First-principles data

1. Ge$_2$I$_6$Zn [Pm, #6], Ga$_{\mathrm{Ge}}$: derived from HSE06, and from the study of a defect (r²SCAN+rVV10, against HSE06's band edges) depth of the dopant acceptor level from the nearest band edge 1.05 eV
2. BaGeN$_8$Si$_5$ [Cm, #8], B$_{\mathrm{Si}}$: derived from HSE06, and from the study of a defect (r²SCAN, against HSE06's band edges) depth of the dopant acceptor level from the nearest band edge 1.63 eV
3. BeBr$_6$Pt [P1, #1], Li$_{\mathrm{Be}}$: derived from HSE06, and from the study of a defect (r²SCAN+rVV10, against HSE06's band edges) depth of the dopant acceptor level from the nearest band edge 0.94 eV
4. Ag2PbAl2Sn3S8 [P21], In on Sn's site: derived from HSE06, and from the study of a defect (r²SCAN+rVV10, against HSE06's band edges) depth of the dopant acceptor level from the nearest band edge 1.04 eV
5. AlAs$_2$RbS$_5$ [P1, #1], Ge$_{\mathrm{As}}$: derived from HSE06, and from the study of a defect (r²SCAN, against HSE06's band edges, with one trapped carrier's self-interaction removed) depth of the dopant acceptor level from the nearest band edge 1.20 eV
6. Br$_{12}$Sc$_2$Sn$_3$ [R3c, #161], In$_{\mathrm{Sn}}$: derived from HSE06, and from the study of a defect (r²SCAN+rVV10, against HSE06's band edges) depth of the dopant acceptor level from the nearest band edge 1.52 eV
7. Ag$_4$Al$_7$GaNa$_4$O$_{16}$ [P3m1, #156], Be$_{\mathrm{Al}}$: derived from HSE06, and from the study of a defect (r²SCAN, against HSE06's band edges, with one trapped carrier's self-interaction removed) depth of the dopant acceptor level from the nearest band edge 0.67 eV
8. Ba$_2$H$_6$Mg [P$\bar{3}$m1, #164], Cs$_{\mathrm{Ba}}$: derived from HSE06, and from the study of a defect (r²SCAN+rVV10, against HSE06's band edges) depth of the dopant acceptor level from the nearest band edge 1.69 eV
9. HgCd2SiO5 [P4/nmm], Na on Cd's site: derived from HSE06, and from the study of a defect (r²SCAN, against HSE06's band edges, with one trapped carrier's self-interaction removed) depth of the dopant acceptor level from the nearest band edge 0.68 eV
10. Al$_6$O$_{12}$Te [R$\bar{3}$, #148], Be$_{\mathrm{Al}}$: derived from HSE06, and from the study of a defect (r²SCAN, against HSE06's band edges, with one trapped carrier's self-interaction removed) depth of the dopant acceptor level from the nearest band edge 1.98 eV
11. CuNbORbTe$_3$Tl [P2$_1$/c, #14], Sb$_{\mathrm{Te}}$: derived from HSE06, and from the study of a defect (r²SCAN, against HSE06's band edges) depth of the dopant acceptor level from the nearest band edge 0.81 eV
12. MgSn2WO6 [R3], In on Sn's site: derived from HSE06, and from the study of a defect (r²SCAN+rVV10, against HSE06's band edges, with one trapped carrier's self-interaction removed) depth of the dopant acceptor level from the nearest band edge 0.43 eV
13. In$_6$O$_{12}$W [R$\bar{3}$, #148], Zn$_{\mathrm{In}}$: derived from HSE06, and from the study of a defect (r²SCAN, against HSE06's band edges) depth of the dopant acceptor level from the nearest band edge 1.26 eV
14. AlRhBr2Cl4 [P-1], Be on Al's site: derived from HSE06, and from the study of a defect (r²SCAN+rVV10, against HSE06's band edges, with one trapped carrier's self-interaction removed) depth of the dopant acceptor level from the nearest band edge 1.13 eV